Relaxed structures from a DFT study of one NO molecule in amorphous SiBCN with 8% H (modelled as Si28B24N54C8H10)

They can include metastable forms, forms that only their symmetry keeps from distorting, and reference structures, such as a clean host or a free molecule. Many lattices were held, and may come from another functional. Learned potentials proposed many of the starting structures, and made any amorphous part.

A cell of the film with one added NO (24 B, 8 C, 10 H, 55 N, 1 O and 28 Si atoms, net moment 1 μB), relaxed in r2SCAN+rVV10:
126
Lattice="10.9012 0.1096 -0.1954 0.1128 10.5023 0.195 -0.1975 0.1943 11.1791" pbc="T T T"
N 1.055 0.581 0.002
B 2.428 1.246 0.046
Si 7.83 2.066 0.107
N 7.618 3.769 0.114
N 5.042 3.927 0.125
B 7.395 7.074 0.093
H 8.494 4.274 0.246
N 0.299 7.455 0.252
Si 3.377 3.79 0.493
N 10.823 3.094 0.701
B 9.882 7.257 0.656
B 1.658 7.617 0.804
Si 9.979 1.527 0.936
Si 3.523 9.664 0.894
N 2.735 2.307 1.005
Si 6.363 4.514 1.111
N 7.067 6.068 1.071
B 6.141 8.671 1.179
N 5.213 9.773 1.154
B 1.118 10.521 1.573
N 3.176 4.899 1.713
N 10.636 0.199 1.815
N 8.487 1.845 1.751
B 1.904 5.519 1.916
N 9.573 6.848 2.039
N 1.989 6.987 2.04
B 0.365 3.447 2.188
N 0.712 4.867 2.287
N 6.93 8.283 2.349
C 2.521 10.388 2.322
Si 7.87 6.806 2.393
Si 2.377 1.883 2.598
C 5.706 4.314 2.977
H 6.928 8.969 3.1
B 8.402 1.961 3.167
Si 3.884 4.483 3.168
Si 10.728 6.047 3.151
Si 10.676 0.816 3.421
C 0.618 2.363 3.369
N 3.453 2.768 3.59
Si 2.346 7.093 3.702
N 7.72 5.852 3.778
N 9.023 0.905 4.033
N 7.78 3.023 4.008
B 6.356 5.341 4.012
Si 2.865 9.984 4.065
Si 6.056 2.727 4.22
N 0.703 7.175 4.214
N 3.101 5.62 4.253
N 3.293 8.372 4.283
Si 8.528 4.468 4.464
C 10.307 4.721 4.522
N 1.207 10.393 4.644
N 6.418 0.949 4.743
N 3.845 0.364 4.936
B 7.956 0.494 4.99
B 3.414 2.993 5.037
H 4.01 8.139 4.966
Si 0.559 3.115 5.126
H 9.401 7.037 5.066
B 5.274 0.221 5.385
N 5.95 5.543 5.37
N 4.821 3.323 5.474
B 0.703 9.635 5.604
N 2.196 3.531 5.696
B 0.535 7.276 5.692
H 3.292 0.267 5.806
Si 2.594 5.237 5.911
N 10.001 6.867 5.887
B 4.964 4.685 5.986
B 9.914 5.343 5.996
N 8.287 4.905 6.231
N 1.63 6.577 6.391
N 7.668 7.803 6.477
C 8.541 10.272 6.532
N 0.022 2.029 6.553
Si 7.072 6.189 6.556
C 0.247 8.811 6.596
Si 9.399 8.308 6.845
N 5.546 9.891 6.792
N 4.014 5.294 6.889
Si 9.591 1.09 7.024
B 8.883 3.862 7.171
Si 7.138 9.302 7.241
C 10.314 4.447 7.261
H 7.497 2.255 7.359
N 8.49 2.49 7.393
H 2.495 0.769 7.806
N 4.879 2.204 7.82
B 0.069 2.949 7.762
B 1.585 6.622 7.795
N 2.711 10.255 7.928
N 6.243 5.935 8.071
Si 1.095 9.468 8.127
Si 4.371 9.655 8.099
Si 4.555 6.306 8.19
N 1.598 5.281 8.354
N 4.169 7.999 8.419
O 4.175 2.843 8.508
B 0.158 5.018 8.542
N 10.734 10.732 8.491
N 9.556 7.871 8.579
H 6.818 6.213 8.865
C 1.397 7.757 8.86
N 7.31 8.833 8.94
N 0.168 2.664 9.234
B 2.43 5.134 9.488
B 8.477 8.146 9.457
N 5.287 10.111 9.5
N 3.607 5.986 9.616
Si 10.59 1.23 9.687
N 10.553 5.472 9.683
Si 3.019 7.654 9.733
Si -0.07 7.126 9.784
B 6.237 9.059 9.833
H 5.057 4.284 10.321
N 2.003 4.281 10.517
N 9.07 1.459 10.575
Si 0.299 3.888 10.553
Si 4.965 0.508 10.718
N 3.275 0.707 10.676
N 6.089 1.732 10.908
N 8.548 7.598 10.859
N 6.177 8.258 11.039
H 5.52 2.603 11.071
N 2.641 8.455 11.269

A cell of the film with one added NO (24 B, 8 C, 10 H, 55 N, 1 O and 28 Si atoms, net moment 1 μB), relaxed in r2SCAN+rVV10:
126
Lattice="10.9012 0.1096 -0.1954 0.1128 10.5023 0.195 -0.1975 0.1943 11.1791" pbc="T T T"
N 1.061 0.581 0
B 2.431 1.249 0.043
Si 7.832 2.064 0.101
N 7.62 3.767 0.11
N 5.042 3.927 0.122
B 7.403 7.07 0.096
H 8.496 4.271 0.242
N 0.305 7.455 0.253
Si 3.377 3.798 0.496
N 10.819 3.096 0.703
B 9.888 7.259 0.658
B 1.665 7.617 0.804
Si 9.979 1.526 0.935
Si 3.528 9.666 0.891
N 2.733 2.312 0.999
Si 6.368 4.513 1.109
N 7.08 6.063 1.072
B 6.143 8.666 1.18
N 5.219 9.773 1.153
B 1.122 10.522 1.57
N 8.484 1.838 1.748
N 3.186 4.903 1.72
N 10.64 0.199 1.812
B 1.911 5.519 1.917
N 9.58 6.85 2.041
N 1.995 6.988 2.04
B 0.367 3.447 2.188
N 0.719 4.866 2.287
C 2.526 10.391 2.318
Si 7.877 6.804 2.395
N 6.933 8.279 2.35
Si 2.379 1.884 2.592
C 5.716 4.313 2.972
H 6.931 8.967 3.1
B 8.406 1.959 3.164
Si 3.894 4.48 3.172
Si 10.735 6.047 3.152
Si 10.681 0.815 3.419
C 0.622 2.362 3.367
N 3.459 2.764 3.581
Si 2.354 7.092 3.702
N 7.726 5.853 3.782
N 9.028 0.903 4.03
N 7.789 3.023 4.005
B 6.361 5.34 4.012
Si 2.871 9.986 4.061
Si 6.062 2.73 4.209
N 0.711 7.173 4.216
N 3.112 5.621 4.256
N 3.3 8.373 4.28
Si 8.535 4.468 4.464
C 10.314 4.72 4.523
N 1.212 10.391 4.641
N 6.425 0.95 4.738
N 3.851 0.364 4.936
B 7.961 0.493 4.987
B 3.426 2.988 5.028
H 4.02 8.142 4.959
Si 0.567 3.112 5.124
H 9.408 7.037 5.066
B 5.28 0.227 5.384
N 5.952 5.542 5.371
N 4.83 3.322 5.453
B 0.709 9.633 5.602
N 2.205 3.526 5.688
B 0.543 7.273 5.694
H 3.297 0.263 5.804
Si 2.601 5.23 5.909
N 10.007 6.866 5.889
B 4.973 4.669 5.983
B 9.92 5.343 5.996
N 8.292 4.905 6.232
N 1.638 6.57 6.393
N 7.669 7.804 6.479
C 8.547 10.272 6.531
N 0.032 2.028 6.554
Si 7.075 6.189 6.556
C 0.253 8.809 6.595
Si 9.403 8.309 6.844
N 5.552 9.912 6.802
N 4.019 5.263 6.9
Si 9.6 1.089 7.022
B 8.889 3.862 7.169
Si 7.142 9.307 7.245
H 7.507 2.251 7.348
C 10.321 4.445 7.259
N 8.498 2.489 7.39
H 2.493 0.765 7.807
B 0.079 2.95 7.763
B 1.59 6.618 7.796
N 2.714 10.251 7.928
O 4.666 2.218 7.97
N 6.246 5.933 8.072
Si 1.099 9.465 8.126
Si 4.373 9.649 8.1
Si 4.557 6.297 8.192
N 1.599 5.28 8.36
N 4.168 7.991 8.403
N 3.837 2.886 8.458
B 0.158 5.019 8.543
N 10.741 10.734 8.491
N 9.56 7.878 8.58
H 6.82 6.224 8.863
C 1.399 7.755 8.859
N 7.311 8.833 8.943
N 0.175 2.668 9.237
B 2.426 5.144 9.5
B 8.481 8.15 9.459
N 5.279 10.089 9.507
N 3.609 5.988 9.62
Si 10.596 1.232 9.686
N 10.544 5.475 9.679
Si 3.023 7.656 9.73
Si -0.068 7.127 9.784
B 6.235 9.047 9.837
H 5.051 4.298 10.32
N 1.988 4.313 10.542
N 9.075 1.458 10.573
Si 0.293 3.896 10.557
Si 4.971 0.504 10.713
N 3.282 0.713 10.673
N 6.092 1.731 10.893
N 8.555 7.601 10.861
N 6.179 8.247 11.042
H 5.522 2.603 11.055
N 2.646 8.457 11.266

A cell of the film with one added NO (24 B, 8 C, 10 H, 55 N, 1 O and 28 Si atoms, net moment 1 μB), relaxed in r2SCAN+rVV10:
126
Lattice="10.9012 0.1096 -0.1954 0.1128 10.5023 0.195 -0.1975 0.1943 11.1791" pbc="T T T"
N 1.066 0.585 0.006
B 2.433 1.253 0.048
Si 7.827 2.029 0.122
N 7.607 3.725 0.101
N 5.03 3.893 0.101
B 7.384 7.036 0.053
H 8.476 4.24 0.233
N 0.287 7.445 0.25
Si 3.371 3.79 0.486
B 9.866 7.211 0.634
N 10.831 3.112 0.707
B 1.644 7.621 0.798
Si 3.507 9.662 0.887
Si 9.985 1.557 0.953
N 2.735 2.312 1.011
N 7.071 6.011 1.006
Si 6.349 4.477 1.088
B 6.061 8.574 1.14
N 5.196 9.723 1.124
B 1.023 0.047 1.392
N 3.177 4.912 1.697
N 10.675 0.269 1.845
N 8.489 1.844 1.772
B 1.908 5.537 1.912
N 9.541 6.751 1.989
N 1.989 7.006 2.038
B 0.388 3.461 2.192
N 0.727 4.878 2.292
N 6.746 8.117 2.34
C 2.534 10.396 2.329
Si 7.828 6.73 2.357
Si 2.397 1.891 2.607
C 5.692 4.327 2.962
O 8.987 9.243 2.955
Si 10.7 6.024 3.145
H 6.666 8.776 3.11
B 8.412 2.011 3.189
Si 3.878 4.499 3.16
C 0.657 2.397 3.379
Si 10.705 0.886 3.454
N 3.474 2.776 3.597
Si 2.329 7.102 3.7
N 7.711 5.838 3.777
N 7.744 3.055 4.001
B 6.345 5.34 4.01
N 9.307 8.738 3.959
N 9.074 1.041 4.101
Si 2.866 9.993 4.071
Si 6.029 2.748 4.206
N 3.096 5.633 4.247
N 0.673 7.168 4.208
N 3.265 8.377 4.303
Si 8.516 4.47 4.482
C 10.298 4.712 4.527
N 6.426 0.973 4.735
N 1.214 10.414 4.661
N 3.858 0.368 4.929
B 7.97 0.57 5.009
B 3.428 3.006 5.048
H 3.97 8.134 4.994
Si 0.573 3.132 5.139
H 9.412 7.024 5.088
B 5.287 0.24 5.377
N 5.949 5.539 5.374
N 4.828 3.321 5.485
B 0.69 9.639 5.596
N 2.205 3.547 5.7
B 0.525 7.27 5.695
H 3.306 0.269 5.8
Si 2.606 5.248 5.91
N 10.009 6.849 5.911
B 4.972 4.673 6.003
B 9.918 5.336 6.007
N 8.288 4.913 6.245
N 1.639 6.587 6.381
N 7.671 7.818 6.472
C 8.542 10.31 6.528
N 0.044 2.035 6.567
Si 7.071 6.2 6.554
C 0.244 8.817 6.598
Si 9.408 8.298 6.842
N 5.556 9.928 6.798
N 4.017 5.293 6.898
Si 9.607 1.1 7.027
B 8.885 3.869 7.182
Si 7.151 9.328 7.235
H 7.511 2.252 7.335
C 10.317 4.443 7.269
N 8.498 2.497 7.399
H 2.496 0.775 7.798
B 0.076 2.95 7.776
B 1.587 6.632 7.787
N 2.713 10.261 7.918
N 6.246 5.953 8.072
Si 1.096 9.473 8.124
Si 4.369 9.653 8.09
Si 4.555 6.31 8.188
N 1.599 5.294 8.349
N 4.156 7.998 8.397
B 0.162 5.025 8.54
N 10.739 10.735 8.497
N 9.557 7.877 8.577
H 6.82 6.238 8.863
C 1.395 7.763 8.854
N 7.317 8.85 8.931
N 0.161 2.662 9.245
B 8.476 8.154 9.45
B 2.432 5.14 9.481
N 5.275 10.093 9.491
N 3.608 5.993 9.618
Si 10.595 1.224 9.701
N 10.558 5.476 9.681
Si 3.015 7.659 9.726
Si -0.069 7.13 9.778
B 6.226 9.039 9.812
H 5.046 4.273 10.302
N 2.008 4.27 10.498
N 9.08 1.445 10.599
Si 0.298 3.892 10.552
Si 4.961 0.481 10.708
N 3.278 0.714 10.677
N 8.536 7.591 10.842
N 6.09 1.693 10.918
N 6.149 8.203 10.992
H 5.519 2.568 11.056
N 2.621 8.461 11.256

A cell of the film with one added NO (24 B, 8 C, 10 H, 55 N, 1 O and 28 Si atoms, net moment 1 μB), relaxed in r2SCAN+rVV10:
126
Lattice="10.9012 0.1096 -0.1954 0.1128 10.5023 0.195 -0.1975 0.1943 11.1791" pbc="T T T"
N 1.059 0.583 0.02
B 2.43 1.247 0.059
Si 7.831 2.03 0.136
N 7.607 3.726 0.095
N 5.033 3.886 0.1
B 7.389 7.036 0.057
H 8.477 4.24 0.227
N 0.289 7.443 0.252
Si 3.375 3.783 0.487
B 9.87 7.203 0.636
N 10.837 3.111 0.71
B 1.648 7.615 0.797
Si 3.502 9.656 0.89
Si 9.989 1.56 0.964
N 2.736 2.308 1.017
N 7.063 6.012 1.01
Si 6.351 4.472 1.087
N 5.189 9.72 1.14
B 6.069 8.584 1.15
B 1.127 10.536 1.596
N 3.189 4.903 1.7
N 8.501 1.87 1.785
N 10.661 0.252 1.858
B 1.922 5.53 1.911
N 9.546 6.731 1.988
N 2.008 6.997 2.031
B 0.393 3.461 2.194
N 0.74 4.875 2.294
N 6.772 8.127 2.349
C 2.529 10.388 2.331
Si 7.84 6.714 2.356
Si 2.396 1.888 2.613
N 8.866 9.31 2.695
C 5.701 4.313 2.966
Si 10.716 6.027 3.146
B 8.42 2.011 3.203
Si 3.886 4.488 3.164
H 6.628 8.726 3.158
C 0.656 2.395 3.381
Si 10.71 0.882 3.465
N 3.473 2.77 3.603
Si 2.341 7.094 3.696
N 7.712 5.835 3.78
O 9.117 8.84 3.751
N 7.753 3.049 4.025
B 6.348 5.331 4.014
N 9.08 1.027 4.106
Si 2.874 9.986 4.072
Si 6.038 2.737 4.218
N 3.11 5.627 4.248
N 0.694 7.163 4.197
N 3.281 8.371 4.296
Si 8.521 4.471 4.488
C 10.302 4.716 4.528
N 6.434 0.961 4.74
N 1.229 10.421 4.666
N 3.866 0.36 4.93
B 7.979 0.55 5.013
H 3.975 8.129 4.998
B 3.429 3.003 5.053
Si 0.573 3.134 5.143
H 9.404 7.044 5.06
B 5.292 0.234 5.383
N 5.951 5.534 5.376
N 4.83 3.316 5.491
B 0.709 9.646 5.606
N 2.206 3.547 5.703
B 0.53 7.274 5.677
H 3.311 0.269 5.799
Si 2.607 5.249 5.909
N 10.001 6.872 5.883
B 4.973 4.67 6.006
B 9.916 5.352 6.001
N 8.292 4.923 6.246
N 1.63 6.584 6.38
N 7.664 7.822 6.477
C 8.547 10.302 6.542
N 0.041 2.04 6.572
Si 7.07 6.204 6.556
C 0.242 8.824 6.593
Si 9.401 8.315 6.836
N 5.556 9.933 6.81
N 4.017 5.294 6.9
Si 9.603 1.104 7.035
B 8.887 3.878 7.183
Si 7.15 9.329 7.244
H 7.51 2.263 7.341
C 10.319 4.455 7.268
N 8.499 2.506 7.402
H 2.496 0.777 7.802
B 0.074 2.956 7.778
B 1.584 6.633 7.785
N 2.714 10.263 7.924
N 6.245 5.95 8.074
Si 1.094 9.476 8.124
Si 4.37 9.656 8.099
Si 4.556 6.31 8.191
N 1.602 5.296 8.352
N 4.159 8 8.402
B 0.165 5.028 8.542
N 10.739 10.738 8.504
N 9.557 7.875 8.571
H 6.822 6.234 8.865
C 1.393 7.765 8.851
N 7.318 8.849 8.939
N 0.156 2.665 9.249
B 8.478 8.148 9.449
B 2.435 5.14 9.484
N 5.276 10.094 9.503
N 3.61 5.994 9.622
Si 10.591 1.226 9.708
N 10.562 5.476 9.684
Si 3.013 7.66 9.724
Si -0.07 7.131 9.777
B 6.233 9.046 9.822
H 5.053 4.257 10.3
N 2.011 4.266 10.5
N 9.08 1.443 10.612
Si 0.301 3.893 10.554
Si 4.96 0.48 10.722
N 3.275 0.71 10.683
N 8.54 7.577 10.84
N 6.092 1.686 10.945
N 6.165 8.217 11.009
H 5.521 2.562 11.077
N 2.619 8.462 11.252

A cell of the film with one added NO (24 B, 8 C, 10 H, 55 N, 1 O and 28 Si atoms, net moment 1 μB), relaxed in r2SCAN+rVV10:
126
Lattice="10.9703 0.2068 0.0665 0.2069 11.0566 -0.1775 0.0675 -0.1808 11.4606" pbc="T T T"
Si 3.731 2.136 0.043
B 9.991 6.783 -0.005
H 2.173 0.443 0.142
B 4.802 7.306 0.13
Si 7.472 7.018 0.245
H 7.719 10.577 0.477
N 8.956 4.27 0.594
N 1.969 6.034 0.652
N 6.865 2.062 0.843
Si 3.349 4.996 0.854
N 4.83 5.97 0.906
B 10.234 4.785 1.137
N 10.466 6.229 1.276
N 0.976 9.047 1.329
Si 7.918 3.239 1.393
N 0.102 3.495 1.545
B 0.88 6.058 1.642
O 1.387 10.122 1.601
N 4.129 2.098 1.72
B 6.065 5.553 1.659
B 1.411 3.306 2.047
C 7.238 6.516 1.984
Si 5.737 2.319 2.101
N 6.359 4.065 2.18
N 2.77 4.202 2.292
N 8.897 2.523 2.634
H 1.529 1.226 2.721
N 1.862 2.178 2.689
B 10.101 3.365 2.712
B 3.254 2.721 2.839
H 4.3 9.858 2.805
N 1.189 5.812 3.075
H 6.664 4.316 3.164
B 2.587 5.389 3.242
N 4.49 10.677 3.382
B 5.94 10.998 3.595
C 6.217 1.432 3.651
N 10.209 4.307 3.752
Si 7.24 6.721 3.852
Si 8.066 1.716 3.953
B 0.51 4.868 3.961
N 5.546 7.37 4.046
N 3.744 2.981 4.256
N 3.535 5.654 4.322
N 6.642 10.024 4.407
N 8.635 0.182 4.501
N 7.334 5.079 4.505
B 4.721 6.361 4.739
Si 8.897 4.392 4.831
B 3.979 10.589 4.752
H 9.532 0.288 4.978
Si 4.938 2.029 4.955
Si 5.52 8.792 4.998
N 1.297 4.328 5.098
B 7.922 10.386 5.051
N 8.285 2.819 5.263
Si 3.01 4.196 5.28
N 8.18 7.321 5.313
N 3.791 9.281 5.339
H 8.421 8.301 5.427
N 4.025 0.718 5.756
N 9.85 5.369 5.935
Si 6.463 4.747 6.005
N 5.309 6.019 6.071
C 5.83 3.003 6.208
B 7.29 2.446 6.305
Si 0.203 4.244 6.411
N 8.253 9.942 6.396
Si 8.8 6.4 6.775
C 5.76 8.574 6.804
H 9.115 10.351 6.753
N 10.421 2.994 7.017
N 3.322 4.113 7.009
B 3.682 0.721 7.14
B 5.647 7.045 7.075
Si 3.955 9.074 7.079
C 7.687 4.931 7.438
N 7.857 1.925 7.5
Si 7.036 9.607 7.607
Si 4.683 3.176 7.651
Si 8.847 3.329 7.744
H 0.6 0.966 7.756
N 3.38 10.641 7.759
N 4.043 1.669 8.147
C 0.949 4.696 8.05
B 2.51 4.765 8.074
N 9.644 7.126 8.156
N 3.438 7.907 8.239
N 6.296 0.116 8.309
N 5.546 6.527 8.448
Si 0.157 2.923 8.544
B 7.208 1.237 8.564
B 4.13 6.633 8.645
N 0.904 1.323 8.67
Si 6.572 5.231 8.945
Si 10.987 6.294 8.974
N 7.552 8.867 9.094
Si 4.801 0.348 9.163
C 5.426 3.785 9.239
N 9.544 3.409 9.314
C 3.259 5.468 9.32
Si 2.016 0.223 9.383
Si 9.091 8.252 9.456
N 10.396 9.413 9.467
B 0.779 8.771 9.617
H 10.179 10.399 9.585
N 1.009 7.315 9.709
N 1.922 9.664 9.746
Si 3.483 8.832 9.752
N 4.865 9.847 9.817
N 7.285 1.787 9.901
B 6.027 2.507 9.901
B 4.095 4.279 9.917
Si 8.996 4.575 10.43
N 7.515 5.488 10.363
N 10.341 5.63 10.396
Si 6.397 9.261 10.414
N 5.175 1.446 10.563
Si 2.307 6.538 10.553
N 2.553 0.928 10.888
N 3.621 7.639 10.975
B 6.704 0.987 11.135
N 3.562 3.616 11.103
N 9.042 7.616 11.153
N 6.129 7.793 11.302
N 7.046 10.588 11.267

A cell of the film with one added NO (24 B, 8 C, 10 H, 55 N, 1 O and 28 Si atoms, net moment 1 μB), relaxed in r2SCAN+rVV10:
126
Lattice="10.9703 0.2068 0.0665 0.2069 11.0566 -0.1775 0.0675 -0.1808 11.4606" pbc="T T T"
Si 3.739 2.13 0.042
B 9.995 6.773 -0.009
H 2.168 0.445 0.113
B 4.81 7.301 0.123
O 9.957 0.869 0.206
Si 7.478 7.017 0.255
H 7.708 10.558 0.488
N 8.967 4.251 0.59
N 1.978 6.031 0.651
N 6.879 2.046 0.856
Si 3.363 4.992 0.855
N 4.839 5.968 0.901
N 10.795 0.64 0.991
B 10.238 4.776 1.135
N 10.474 6.221 1.273
Si 7.922 3.235 1.399
N 0.108 3.489 1.551
B 0.889 6.037 1.637
N 4.134 2.086 1.719
B 6.079 5.555 1.657
C 7.252 6.508 1.983
Si 5.742 2.31 2.103
B 1.418 3.302 2.05
N 6.36 4.057 2.178
N 2.78 4.194 2.292
H 1.514 1.23 2.74
N 1.868 2.173 2.691
N 8.893 2.536 2.65
B 10.103 3.366 2.721
B 3.262 2.71 2.84
H 4.319 9.837 2.808
N 1.199 5.804 3.073
H 6.664 4.307 3.162
B 2.597 5.378 3.244
N 4.495 10.668 3.372
B 5.944 10.989 3.591
C 6.22 1.424 3.654
N 10.216 4.308 3.757
Si 7.246 6.708 3.841
Si 8.067 1.714 3.958
B 0.518 4.864 3.965
N 5.55 7.356 4.047
N 3.749 2.966 4.258
N 3.542 5.64 4.326
N 6.646 10.012 4.4
N 8.638 0.176 4.497
N 7.334 5.069 4.508
B 4.727 6.35 4.742
B 3.985 10.577 4.743
Si 8.899 4.386 4.833
H 9.534 0.28 4.975
Si 4.944 2.015 4.959
Si 5.525 8.779 4.994
B 7.924 10.377 5.044
N 1.304 4.322 5.1
N 8.29 2.812 5.271
Si 3.016 4.181 5.283
N 8.184 7.311 5.31
N 3.793 9.266 5.322
H 8.43 8.291 5.42
N 4.031 0.701 5.755
N 9.854 5.361 5.938
Si 6.464 4.737 6.008
N 5.311 6.011 6.076
C 5.835 2.988 6.214
B 7.296 2.436 6.312
Si 0.208 4.237 6.411
N 8.254 9.937 6.391
H 9.112 10.353 6.748
Si 8.803 6.392 6.773
C 5.755 8.573 6.803
N 10.428 2.986 7.013
N 3.325 4.084 7.013
B 3.674 0.691 7.137
B 5.648 7.042 7.077
Si 3.939 9.067 7.065
C 7.691 4.924 7.438
N 7.869 1.92 7.506
Si 7.04 9.599 7.603
Si 4.687 3.149 7.657
Si 8.855 3.327 7.74
N 3.318 10.619 7.721
H 0.6 0.961 7.75
C 0.956 4.687 8.05
B 2.515 4.749 8.075
N 4.054 1.629 8.153
N 9.65 7.111 8.155
N 3.436 7.897 8.233
N 6.323 0.11 8.327
Si 0.163 2.912 8.542
N 5.551 6.524 8.45
B 7.232 1.234 8.575
B 4.134 6.626 8.642
N 0.908 1.316 8.664
Si 6.578 5.226 8.945
Si 10.992 6.282 8.974
N 7.557 8.852 9.086
Si 4.838 0.355 9.185
C 5.433 3.775 9.238
N 9.551 3.404 9.31
C 3.267 5.457 9.316
Si 2.027 0.207 9.356
Si 9.097 8.241 9.45
N 10.404 9.399 9.444
B 0.785 8.761 9.605
H 10.19 10.385 9.563
N 1.012 7.304 9.715
Si 3.485 8.825 9.743
N 1.924 9.655 9.755
N 4.869 9.844 9.799
N 7.303 1.787 9.911
B 6.046 2.507 9.909
B 4.103 4.27 9.917
Si 8.999 4.566 10.428
N 7.521 5.481 10.363
N 10.346 5.619 10.395
Si 6.405 9.252 10.402
Si 2.318 6.527 10.546
N 5.194 1.449 10.573
N 2.576 0.919 10.863
N 3.628 7.633 10.966
B 6.727 0.981 11.143
N 3.568 3.611 11.105
N 9.051 7.611 11.15
N 6.135 7.79 11.293
N 7.054 10.578 11.26

A cell of the film with one added NO (24 B, 8 C, 10 H, 55 N, 1 O and 28 Si atoms, net moment 1 μB), relaxed in r2SCAN+rVV10:
126
Lattice="10.9703 0.2068 0.0665 0.2069 11.0566 -0.1775 0.0675 -0.1808 11.4606" pbc="T T T"
Si 3.736 2.142 0.036
B 9.994 6.784 -0.015
H 2.166 0.459 0.104
B 4.809 7.314 0.116
Si 7.475 7.033 0.255
H 7.731 10.569 0.448
N 8.969 4.262 0.583
N 1.98 6.043 0.647
N 9.964 0.281 0.79
N 6.885 2.054 0.85
Si 3.365 5.004 0.851
N 4.841 5.979 0.892
B 10.24 4.784 1.127
O 11.162 11.078 1.175
N 10.476 6.229 1.266
Si 7.925 3.245 1.391
N 0.111 3.496 1.541
B 0.89 6.047 1.632
N 4.138 2.097 1.711
B 6.083 5.569 1.651
B 1.42 3.308 2.04
C 7.252 6.522 1.98
Si 5.746 2.318 2.096
N 6.367 4.064 2.172
N 2.78 4.202 2.286
N 8.908 2.523 2.63
H 1.534 1.231 2.729
N 1.872 2.179 2.681
B 10.108 3.37 2.709
B 3.265 2.719 2.832
H 4.319 9.843 2.797
N 1.197 5.81 3.067
H 6.665 4.316 3.157
B 2.595 5.384 3.24
N 4.493 10.677 3.359
C 6.221 1.429 3.645
B 5.943 10.995 3.58
N 10.211 4.313 3.746
Si 7.243 6.716 3.833
Si 8.07 1.715 3.946
B 0.514 4.869 3.956
N 5.545 7.361 4.044
N 3.749 2.972 4.252
N 3.538 5.645 4.324
N 6.643 10.017 4.388
N 8.639 0.177 4.486
N 7.33 5.078 4.505
B 4.723 6.357 4.74
B 3.981 10.584 4.73
Si 8.896 4.395 4.825
H 9.533 0.281 4.967
Si 4.945 2.02 4.952
Si 5.519 8.786 4.986
B 7.92 10.382 5.033
N 1.301 4.325 5.091
N 8.289 2.817 5.255
Si 3.013 4.184 5.278
N 8.179 7.322 5.305
N 3.787 9.272 5.305
H 8.43 8.301 5.412
N 4.03 0.705 5.747
N 9.852 5.373 5.928
Si 6.46 4.747 6.005
N 5.306 6.02 6.075
C 5.834 2.993 6.209
B 7.299 2.445 6.301
Si 0.206 4.249 6.404
N 8.249 9.947 6.381
H 9.103 10.371 6.738
Si 8.801 6.405 6.765
C 5.744 8.589 6.797
N 10.425 3.001 7.008
N 3.32 4.08 7.01
B 3.662 0.687 7.128
B 5.641 7.056 7.072
Si 3.919 9.08 7.051
C 7.689 4.936 7.432
N 7.873 1.933 7.497
Si 7.036 9.608 7.594
H 0.605 0.981 7.739
Si 4.685 3.146 7.652
Si 8.853 3.343 7.736
N 3.27 10.622 7.69
C 0.953 4.702 8.042
N 4.054 1.619 8.15
B 2.513 4.756 8.069
N 9.65 7.129 8.147
N 3.428 7.908 8.225
N 6.334 0.122 8.326
N 5.547 6.539 8.446
Si 0.159 2.925 8.537
B 7.239 1.249 8.568
B 4.129 6.639 8.636
N 0.902 1.328 8.658
Si 6.574 5.239 8.939
Si 10.99 6.297 8.969
N 7.555 8.861 9.077
Si 4.858 0.375 9.19
C 5.43 3.785 9.229
Si 2.026 0.218 9.341
N 9.548 3.418 9.305
C 3.263 5.468 9.309
Si 9.093 8.252 9.447
N 10.399 9.416 9.461
H 10.187 10.408 9.532
B 0.783 8.776 9.609
N 1.008 7.319 9.716
Si 3.481 8.839 9.733
N 1.921 9.669 9.757
N 4.864 9.86 9.781
N 7.305 1.803 9.905
B 6.049 2.524 9.905
B 4.1 4.281 9.911
Si 8.995 4.579 10.423
N 7.517 5.493 10.358
N 10.342 5.632 10.388
Si 6.401 9.264 10.391
Si 2.317 6.54 10.541
N 5.196 1.466 10.571
N 2.574 0.93 10.854
N 3.628 7.646 10.957
B 6.729 0.993 11.137
N 3.568 3.623 11.1
N 9.049 7.622 11.146
N 7.05 10.589 11.248
N 6.132 7.803 11.283
